First-principles data

Q: What does HSE06-D3(BJ)//r2SCAN+rVV10 give for the reaction AlCl* + 2 F* → Al vacancy + AlF2Cl(g) at a top Al atom (originally bonded to 5 F) on α-AlF<sub>3</sub>(11-20) surface (cell area 1.39 nm²) (remark: not checked against measurements)?
A: The ΔE<sub>des</sub> of the etch product is 3.88 eV.

Task: estimate the B3LYP-D4/C-PCM with 12 explicit outer waters result for [Ca(H<sub>2</sub>O)<sub>8</sub>]²⁺(aq) (DD-8 geometry, singlet).
Answer: d<sub>avg</sub>(Ca–OH₂) 2.520 angstrom, hydrogen-bond number N<sub>HB</sub> (donor: solute, acceptor: outer waters) 13 and count of accepted hydrogen bonds from outer-sphere water 6